Calculated properties

formula  system  theory  remark  change in adsorption energy relative to the clean surface (positive = weaker binding) [eV]
adsorbed Ru(CO)5 on Ru(0001) with preadsorbed CO at 3.8 per nm²  simulation cell of 1.59 nm² in the surface plane  RPBE//rev-vdW-DF2  the same calculation in rev-vdW-DF2 missed its lab check on clean surfaces; a ligand is bound by another atom than usual; it may split as it lands; an adsorbed state may be short-lived  0.87